Computed values

formula	space group	method	result
K2Np2O7	Imma	r²SCAN+U	electrons per atom (filled shells, K 3p) 6.0; band centre from the valence band top (filled shells, K 3p) -11.55 eV; electrons per atom (filled shells, Np 6d) 1.6; band centre from the valence band top (filled shells, Np 6d) -3.16 eV; electrons per atom (filled shells, Np 5f) 3.6; band centre from the valence band top (filled shells, Np 5f) -1.37 eV
CdGeO3 ilmenite	R-3	DFT-r2SCAN	field gradient Vzz (Cd) 3.40 ×10²¹ V/m²; field gradient's asymmetry (Cd) 0.00; field gradient Vzz (Ge) 1.17 ×10²¹ V/m²; field gradient's asymmetry (Ge) 0.00; quadrupole coupling size (Ge) 5.55 MHz; highest NQR line (Ge) 0.925 MHz